{"formula": "Zr2PSe2(0001) slab", "sg": "R-3m", "xc": "r2SCAN+D4", "specific surface energy [J m⁻²]": 0.13}
{"formula": "Na4Ni5O10", "sg": "P-1", "xc": "r2SCAN+U", "formation energy [eV atom⁻¹]": -1.28}
{"formula": "K2MnS2", "sg": "Ibam", "xc": "r2SCAN+rVV10", "magnetic moment per atom [μ_B/atom]": 0.00}
{"formula": "Sr3AlO4F", "sg": "I4/mcm", "xc": "r²SCAN", "ion-clamped dielectric constant (r²SCAN)": 3.19}
{"formula": "NaSrHfSbO6", "sg": "F-43m", "xc": "an optimally tuned hybrid with spin-orbit coupling", "calculated energy gap [eV]": 6.42}
{"formula": "L10-ordered MnGa", "xc": "r²SCAN", "shear modulus [GPa]": 67, "Young's modulus (Y) [GPa]": 165}
{"formula": "ZnGa4Sb4Te", "sg": "R3m", "xc": "HSE", "calculated energy gap [eV]": 0.82}
{"formula": "BiCuOTe", "sg": "P4/nmm", "xc": "r2SCANh", "calculated lowest direct bandgap [eV]": 0.82, "density [g/cm^3]": 8.90, "energy relative to competing phases [meV atom⁻¹]": 12}
{"formula": "Cu2ZnIn2S5", "sg": "Cm", "xc": "derived from HSE06, and from the study of doping limits (r2SCAN+rVV10, against HSE06's band edges)", "Fermi energy range ΔEF between the two doping limits [eV]": 0.81}
{"formula": "Gd3InSi(120) slab", "sg": "Cmmm", "xc": "r²SCAN", "specific surface energy [J m⁻²]": 1.07}
{"formula": "parkerite-type Pd3Bi2Se2", "xc": "r²SCAN", "volume per atom [Å³/atom]": 22.3}
{"formula": "HfTi3O8", "sg": "P2/c", "case": "Pt on Ti's site", "xc": "the study of a defect (r2SCAN, against HSE06's band edges)", "E_form (mid-gap Fermi level, growth conditions favoring the defect) [eV]": 0.65, "formation energy of the defect on its preferred site (Fermi level at midgap, most favourable chemical potentials) [eV]": 0.65}